Computed values

rev-vdW-DF2 predicts that the reaction Mo(CH2CHCH2)Cp(CO)2* → MoCp(CO)2* + CH2CHCH2* on Mo(110) precovered with 4.6 NH per nm² (1.75 nm² cell) (remark: this method missed its lab check on clean surfaces' barriers; the barrier may be too high, as the path starts above the reactants' lowest state; the saddle has no imaginary mode on a rigid slab) has an activation barrier from the adsorbed reactant of 0.48 eV and an energy of the transition state relative to the gas-phase reactant of -4.30 eV.
RPBE//rev-vdW-DF2 predicts that the elementary step Cu(acac)2* → Cu(acac)* + acac* on Al-terminated θ-CuAl2(001) with 2.7 C2H5 nm⁻² preadsorbed (1.83 nm² cell, acac: acetylacetonate) (remark: the surface itself rearranges; it may split as it lands; the saddle has no imaginary mode on a rigid slab; an earlier saddle may be higher) has an activation barrier from the adsorbed reactant of 0.24 eV.